Simulation summary

With r²SCAN, we obtain for Cr3RhIr4 (I4/mmm) a mean Bader effective charge Q$_B$ of Cr of 1.00 e, a mean Bader effective charge Q$_B$ of Rh of -0.15 e and a mean Bader effective charge Q$_B$ of Ir of -0.71 e. With r²SCAN, we obtain for Ag$_2$HfB$_2$O$_6$ (C2/m) a mean Bader effective charge Q$_B$ of Ag of 0.71 e, a mean Bader effective charge Q$_B$ of Hf of 2.80 e, a mean Bader effective charge Q$_B$ of B of 2.42 e and a mean Bader effective charge Q$_B$ of O of -1.51 e. With r²SCAN, we obtain for PbHgEu (P6$_3$mc) a mean Bader effective charge Q$_B$ of Eu of 1.28 e, a mean Bader effective charge Q$_B$ of Hg of -0.74 e and a mean Bader effective charge Q$_B$ of Pb of -0.54 e. Calculations on Zn$_2$Pd$_4$Sr$_3$ (C2/m) with r²SCAN yield a mean Bader effective charge Q$_B$ of Sr of 1.36 e, a mean Bader effective charge Q$_B$ of Pd of -1.01 e and a mean Bader effective charge Q$_B$ of Zn of -0.01 e. Calculations on Al$_4$Au$_4$Y$_3$ (Immm) with r²SCAN yield a mean Bader effective charge Q$_B$ of Y of 1.74 e, a mean Bader effective charge Q$_B$ of Au of -2.81 e and a mean Bader effective charge Q$_B$ of Al of 1.50 e. Calculations on MnAg$_2$KCl$_6$ (P1) with r2SCAN+U+rVV10 yield a mean Bader effective charge Q$_B$ of K of 0.86 e, a mean Bader effective charge Q$_B$ of Ag of 0.74 e, a mean Bader effective charge Q$_B$ of Mn of 1.47 e and a mean Bader effective charge Q$_B$ of Cl of -0.64 e. With r²SCAN, we obtain for SrCa5Ga6 (Cmmm) a mean Bader effective charge Q$_B$ of Sr of 1.25 e, a mean Bader effective charge Q$_B$ of Ca of 1.31 e and a mean Bader effective charge Q$_B$ of Ga of -1.30 e. Calculations on C$_{20}$H$_{22}$N$_2$NiO$_{10}$S$_2$ (P-1) with r2SCAN+rVV10 yield a mean Bader effective charge Q$_B$ of N of -1.33 e, a mean Bader effective charge Q$_B$ of H of 0.29 e, a mean Bader effective charge Q$_B$ of Ni of 1.32 e, a mean Bader effective charge Q$_B$ of C of 0.08 e, a mean Bader effective charge Q$_B$ of O of -1.34 e and a mean Bader effective charge Q$_B$ of S of 3.38 e. Calculations on θ-Al$_2$Cu (I4/mcm) with r²SCAN yield a mean Bader effective charge Q$_B$ of Cu of -2.06 e and a mean Bader effective charge Q$_B$ of Al of 1.03 e. With r²SCAN, we obtain for L12 Pd$_3$Ti (Pm-3m) a mean Bader effective charge Q$_B$ of Ti of 1.58 e and a mean Bader effective charge Q$_B$ of Pd of -0.53 e. With r²SCAN, we obtain for La2MgRuO6 (R-3) a mean Bader effective charge Q$_B$ of La of 2.14 e, a mean Bader effective charge Q$_B$ of Mg of 1.76 e, a mean Bader effective charge Q$_B$ of Ru of 1.82 e and a mean Bader effective charge Q$_B$ of O of -1.31 e. With r²SCAN, we obtain for Cu2NiSnS4 (C2) a mean Bader effective charge Q$_B$ of Cu of 0.56 e, a mean Bader effective charge Q$_B$ of Ni of 0.73 e, a mean Bader effective charge Q$_B$ of Sn of 1.49 e and a mean Bader effective charge Q$_B$ of S of -0.83 e.